4H-SiC (P63mc), B on C's site next to S on C's site, 4H polytype, charge 0, spin 1/2, on the hexagonal site of C and the quasi-cubic site of C, about C1 symmetry, nucleus: Si with 3 C at 1.84 Å and 1 S at 2.28 Å, with the most spin | DD-PBE0 on HSE06 geometries (remark: probably depends on the cell's size) | net spin on the atom (in its Voronoi cell) 0.206 electrons
HfO<sub>2</sub> (Pca2<sub>1</sub>), Sr on the Hf site adjacent to Sr on the Hf site, charge -1, spin 1/2, about C1 symmetry, nucleus: Hf with 7 O at 2.01 to 2.29 Å, 2.09 Å from the atom with the most spin | r2SCAN on HSE06 geometries (remark: the electron may be partly the host's own) | net spin on the atom (in its Voronoi cell) -0.010 electrons